DFT results

* rhombohedral Fe1 O3 Sb1 in R3m: r²SCAN+U+rVV10 mean atomic volume 13 Å3/atom
* hexagonal Ge1 Mn3 Ta2 in P6_3/mmc: DFT-r2SCAN crystal density 11.90 g/cc, cohesive energy 5.14 eV/atom, density of states at the Fermi energy 0.753 per eV per atom
* monoclinic S1 Se2 in C2: AFQMC on cohesion (with the RPA's size correction) E_coh (AFQMC) 2.70 eV/atom, relative correlation contribution to the cohesive energy 75 %
* Lu3CuO5 in Pnma: DFT-r2SCAN E_f -3.3 eV/atom
* triclinic Nb9 O25 V1 in P-1: r²SCAN+rVV10 calculated E_g 2.5 eV
* orthorhombic B1 Ga1 Mn1 in Pmmm: DFT-r2SCAN total magnetic moment per atom 0.0 μB/atom
* cubic Al11 As7 Te6 in F-43m: DFT-HSE06 calculated direct band gap 2.12 eV, calculated band gap including spin-orbit coupling 1.82 eV, crystal density 4.04 g/cc, energy relative to the most stable decomposition products 34 meV per atom
* SrY2BiSe6 in Pc: DFT-r2SCAN crystal density 5.58 g/cc, energy relative to the most stable decomposition products 13 meV per atom, cohesive energy 4.43 eV/atom
* rhombohedral Ga1 Po2 Sb1 in R-3m: r²SCAN+D4 G 30 GPa, modulus of elasticity 72 GPa
* hexagonal Co3 Ge1 Pd3 Si2 in P-62m: DFT-r2SCAN maximum on-site magnetic moment 1.41 μB, net magnetization 0.00 T, spin polarization ratio at the Fermi energy (absolute value) 0.00 %, ferromagnetic stabilization energy relative to the lowest competing magnetic order -13 meV per magnetic atom
* hexagonal Ca1 Mn3 O4 in P6_3mc: DFT-r2SCAN maximum on-site magnetic moment 3.91 μB, net magnetization 0.00 T, ferromagnetic stabilization energy relative to the lowest competing magnetic order -152 meV per magnetic atom
* tetragonal Co3 Fe4 Ni1 (211) in P4/mmm: DFT-r2SCAN E_vac − E_F 4.2 eV